{"compound": "S2 Se1 Ti3", "space_group": "P-6m2", "method": "PET-OMat-S (machine-learned potential)", "remark": "without LO-TO splitting", "highest-frequency Γ mode without LO–TO splitting [1/cm]": 353}
{"compound": "Bi3 Sb1 Se3 Te3", "space_group": "Cm", "system": "ε_biax = +1% in the (001) plane", "method": "GGA-PBEsol", "E(ε) − E(0) [meV per atom]": 0.922, "mean in-plane normal stress in the tension-positive convention [GPa]": 0.528}
{"compound": "ordered W0.25Mo0.75S0.5Se1.5", "space_group": "P3m1", "method": "HSEsol", "calculated band gap [eV]": 0.92}
{"compound": "LiNbO3", "space_group": "Pna21", "system": "+1.2% biaxial strain in the (001) plane", "method": "GGA-PBEsol", "E(ε) − E(0) [meV per atom]": 1.910, "mean in-plane normal stress in the tension-positive convention [GPa]": 2.753}
{"compound": "NiPtAsI", "space_group": "P3m1", "method": "MACE-MPA-0 (machine-learned potential)", "average volume per atom [Å3/atom]": 19.9}
{"compound": "Br6 Cs2 Hg1 In1", "space_group": "P4/mmm", "method": "r²SCAN", "remark": "doubtful: it includes the strain energy of another functional's geometry", "heat of formation [eV/atom]": -1.42}
{"compound": "Al2PAs", "space_group": "R3m", "method": "GFN1-xTB (tight binding)", "G_VRH [GPa]": 33.57, "VRH-averaged elastic modulus E [GPa]": 86.62, "C11 [GPa]": 122.0, "C12 [GPa]": 47.34, "C13 [GPa]": 38.04, "C33 [GPa]": 127.5}
{"compound": "C1 N2 Nb2 Ta1", "space_group": "C2", "method": "PET-OMat-S (machine-learned potential)", "average volume per atom [Å3/atom]": 11.2}
{"compound": "N2 Ti1 V1 W2", "space_group": "C2", "method": "r²SCAN", "density of states N(E) averaged over approximately EF ± 0.4 eV [states/eV per atom]": 0.412}
{"compound": "Co1 O2 Zn1", "space_group": "P3m1", "method": "rigid-ion Morse (force field)", "C44 [GPa]": 41.36, "Poisson's ratio (Hill)": 0.376, "longitudinal sound speed in the polycrystalline material [km/s]": 5.740, "transverse sound velocity vt of the polycrystalline aggregate [km/s]": 2.563, "elastic-constant Debye temperature TD [K]": 378.2}
{"compound": "CsRbCl8", "space_group": "Pc", "method": "GGA-PBE", "volumetric mass density [g cm⁻³]": 2.445, "average nearest-neighbor distance [angstrom]": 2.487, "unit cell dimension a [angstrom]": 9.405, "length of lattice vector b [angstrom]": 7.581, "c-axis lattice parameter [angstrom]": 10.32, "β (conventional cell) [degrees]": 112.1}
{"compound": "P2 Sc3", "space_group": "P4/m", "system": "ε_biax = -1% in the (001) plane", "method": "SevenNet-l3i5 (machine-learned potential)", "average volume per atom [Å3/atom]": 18.9}
{"compound": "Cu1 Mg1 Se2", "space_group": "P4mm", "method": "DFT-LDA", "remark": "doubtful: it includes the strain energy of another functional's geometry", "heat of formation [eV/atom]": -0.30}
{"compound": "bcc Fe", "space_group": "Im-3m", "method": "GGA-PBEsol", "incompressibility [GPa]": 222, "experimental value": "bulk modulus 165 GPa"}
{"compound": "Ba1 Bi2 Pd2", "space_group": "P4/mmm", "method": "rev-vdW-DF2", "lowest zone-center optical phonon frequency (negative if imaginary) [1/cm]": -33.31}
{"compound": "C2 Nb1 Si1", "space_group": "P3m1", "method": "GGA-PBE", "density of states N(E) averaged over approximately EF ± 0.4 eV [states/eV per atom]": 0.413}